First-principles data

Compound & System & Theory & Remark & Result \\
\hline
trimethylsilylated α-cristobalite SiO$_2$(101) with 2.4 OSiMe3 and 2.4 OH per nm² & etch step (*O)Si(CH3)3 + HCl(g) → *OH + SiCl(CH3)3(g) (HCl breaking the last Si-O back bond), 1.63 nm² surface cell & rev-vdW-DF2//r²SCAN+rVV10 & not checked against measurements & E$_{ads}$ before reaction (negative = bound) -0.44 eV; ΔE$_{rxn}$ (separated reactants → separated products) -0.13 eV; reaction energy from the separated reactants to the adsorbed products, before desorption -0.56 eV; desorption energy of the product molecule 0.43 eV \\
Si(100)-(2×1), with one H on each dimer atom & etch step (*O)2(*SiH)SiH + HCl(g) → (*O)2SiHCl + *SiH2 (HCl breaking the Si-Si dimer bond; O inserted in two of its back bonds), 1.18 nm² cell & r²SCAN+rVV10 & not checked against measurements & E$_{ads}$ before reaction (negative = bound) -0.12 eV; reaction energy ΔE$_r$ from the isolated reactants to the product -1.51 eV \\
Si$_{0.5}$Ge$_{0.5}$(100)-(2×1) slab whose dimer atoms each carry one H & reaction Si-H* + SiH2Cl2 → Si-SiH2Cl* + HCl (ligand exchange on a hydrogen-ended surface), 1.22 nm² surface cell & HSE06-D3(BJ)//r²SCAN+rVV10 & not checked against measurements; one random arrangement of the alloy & E$_{ads}$ before reaction (negative = bound) -0.43 eV; ΔE$_{rxn}$ from the separated reactants to the separated products 0.43 eV; reaction energy from separated reactants to adsorbed products, before desorption 0.21 eV; desorption energy E$_{des}$ (gaseous product) 0.22 eV \\
clean Ge(001)-2×1 & reaction Ge2H6(g) → Ge2H5* + H* (dissociative adsorption) at neighbouring atoms of two dimers in one row (bare Ge and bare Ge), 2.56 nm² cell & rev-vdW-DF2//r²SCAN+rVV10 & not checked against measurements & E$_{ads}$ before reaction (negative = bound) -0.51 eV; overall reaction energy, from the separated reactants to the product -1.32 eV \\
β-Si3N4(0001) with 6.0 NH2 and 6.0 NH per nm² & etch step (*N)SiF3 + H2(g) → *NH + SiHF3(g) (H2 breaking the last Si-N back bond; once the site has reacted with 2 HF; the site also has a dative bond), 1.50 nm² cell & HSE06-D3(BJ)//r²SCAN+rVV10 with a ωB97M-V cluster correction & not checked against measurements; the reference surface relaxed to a lower form & adsorption energy E$_{ads}$ before reaction (negative = exothermic) -0.08 eV; ΔE (separated reactants → separated products) 0.75 eV; reaction energy from separated reactants to adsorbed products 0.16 eV; desorption energy E$_{des}$ of the volatile product 0.58 eV \\